DFT results

Compound, Space group, Case, Theory, Remark, Result
Cs₄Re₆Se₁₃, C2/c, "Mo replacing Re (site 2 of 3), 1 in every 12 substituted", HSE06, -, theoretical largest energy gap near the Fermi level 1.813 eV; theoretical energy gap between occupied and unoccupied states 0.000 eV
Hf₂MoC₂N, Imm2, -, PBEsol, -, mean density of states in a window of roughly ±0.4 eV centred on EF 0.353 states/eV per atom
La₆SbBi₅, C2/m, -, PET-OMAD-S (machine-learned potential), doubtful: it relaxed to a cell whose proportions differ from the given one's by over 8%, enthalpy of formation -0.90 eV per atom
Pb₄SnSe₅ (100), C2/m, slab thickness = 12.4 Å, PBEsol, -, ionization potential 4.55 eV
In₂AlSb₃, Pmmn, -, PET-MAD-S 1.6 (machine-learned potential), -, mean atomic volume 26.7 Å^3/atom
InGa5Al2N8, C222, "neutral Ga vacancy (site 2 of 3), 32-atom cell, from the pure elements", LDA, doubtful: it includes the strain energy of another functional's geometry, energy of formation 7.67 eV
Ti₃TaIn₂ (101̄0), P3̄m1, slab thickness = 12.1 Å, r2SCAN+SOC, -, WF 4.01 eV
Hf₂SnS₅Se, Cm, -, r2SCAN+D3(BJ), -, mean atomic volume 23.2 Å^3/atom
CaAs₂, Pnma, -, PBEsol, without LO-TO splitting, ω_max(Γ) 233 1/cm
YAuSi, P-6m2, -, PBEsol, doubtful: it relaxed to a cell whose proportions differ from the given one's by over 8%, bulk modulus K 94 GPa
WPd₂Ag, P4/mmm, "neutral antisite Ag on the Pd sublattice, simulation box of 32 atoms", r²SCAN, -, mean radial displacement of the defect's first coordination shell (positive outward) 0.019 Å; displacement d_max of the most displaced host atom 0.031 Å
Ta2O5, Cmmm, "Re substituting for Ta, 1 in 8", HSE06, doubtful: it includes the strain energy of another functional's geometry, ΔE_sub 6.09 eV
Y₃NiAl₃Ge₂ (101̄0), P6̄2m, slab thickness = 6.0 Å, optB86b-vdW, doubtful: it includes the strain energy of another functional's geometry, surface energy σ 1.38 J/m²
TiAl3-type Pd₃In, -, -, r²SCAN, -, mean density of states in a window of roughly ±0.4 eV centred on EF 0.506 states/eV per atom
InAl₂As₃ (010), Pmn2₁, slab thickness = 12.4 Å, HISS, -, theoretical band gap 1.85 eV
silver(II) fluoride (010), Pbcn, slab thickness = 5.3 Å, HSE06, -, electron affinity 7.58 eV
gallium vanadate, Cmcm, -, CHGNet 0.3.0 (machine-learned potential), -, GH 27.49 GPa; Young's modulus (Voigt–Reuss–Hill average) 72.82 GPa; νH 0.325; polycrystalline longitudinal sound velocity 5.009 km s⁻¹; polycrystalline shear wave velocity 2.553 km s⁻¹; Debye temperature from elastic wave velocities 370.8 K
LaPdZnGe₂, I4̄m2, "neutral antisite La on the Pd sublattice, 25-atom cell, chemical potentials of the pure elements", r²SCAN, -, energy of formation 3.18 eV
Pb₃Cd₂S₅, C2/m, "In replacing Pb (site 1 of 2), 1 in every 9 substituted", HLE17, -, theoretical largest energy gap near the Fermi level 1.298 eV; theoretical energy gap between occupied and unoccupied states 0.000 eV
ordered InP₀.₅As₀.₅, P3m1, -, PBEsol, -, theoretical energy gap between occupied and unoccupied states 0.095 eV
Ta2NbWC2, P3m1, -, LDA, -, mean density of states in a window of roughly ±0.2 eV centred on EF 0.328 states/eV per atom
NdFe4P12, Im-3, "neutral C interstitial, 34-atom cell", PBEsol, -, displacement d_max of the most displaced host atom 0.170 Å
ScVO₃ (001), Pnma, slab thickness = 5.0 Å, r2SCAN+rVV10, doubtful: the result may have an error that comes from the set-up or the analysis, max. atomic spin moment ms 1.494 μB
AuAg₄, -, "slab model of the (001) surface, roughly 10 Å in thickness, a {100} face of the cubic parent, outermost silver substituted with palladium", mBEEF, -, mean density of states in a window of roughly ±0.2 eV centred on EF 0.423 states/eV per atom